| Crystal | Space group | System | Method | Remark | Total magnetic moment per cell [μB] | Largest local spin magnetic moment μ_spin [μB] |
|---|---|---|---|---|---|---|
| orthorhombic bismuth chromite | - | Sn(Bi) defect, 1 out of 8 | r2SCAN | not the ground state | 23 | 2.551 |
| alpha-cristobalite GeO2 | P41212 | Ag substituting for Ge, 1 in 8 | r2SCAN+rVV10 | - | 1 | 0.204 |
| rhombohedral Sc₆MoO₁₂ | R3̄, rhombohedral | Sn(Sc) defect, 1 out of 18 | r2SCAN | - | 1 | 0.581 |
| cubic boron arsenide | - | Ni(B) defect, 1 out of 27 | PBEsol | doubtful | 0.176 | 0.056 |
| B-vanadium pentoxide | - | Pt(V) defect, Pt doping level: 12.5% | HLE16 | - | 1 | 0.472 |
| orthorhombic LiScTi₂O₆ | Pmc2₁, orthorhombic | Ti(Sc)⁰ defect, cell size N_atoms = 40 | vdW-DF-cx | - | 1 | 0.654 |
| TiSn4S10 | P-3m1 | Al substituting for Sn (site 2 of 2), 1 in 16 | r2SCAN+D3(BJ) | - | 0.999 | 0.092 |
| monoclinic Bi₂InS₄Cl | C2/m, monoclinic | Pb(Bi) defect, 1 out of 6 | LDA | doubtful: the moment doesn't fit the electron count, so bands are partly filled on this k-mesh | 0.697 | 0.129 |
| Hf2Ti2S5Se3 | P3m1 | V substituting for Hf (site 1 of 2), 1 in 8 | r2SCAN+D3(BJ) | doubtful: the moment doesn't fit the electron count, so bands are partly filled on this k-mesh | 1.198 | 1.406 |
| trigonal In₅Ga₃Te₄Se₄ | P3m1, trigonal | P(Se) defect (site 2 of 4), 1 out of 12 | rVV10 | doubtful | 0.333 | 0.068 |
| shortite Na₂Ca₂C₃O₉ | - | Cl(O) defect (site 3 of 4), Cl doping level: 2.78% | r2SCAN+D3(BJ) | - | 1 | 0.220 |
| NaCaClBr2 | Cmcm | neutral Br vacancy, 30-atom cell | TASK | - | 1 | 0.073 |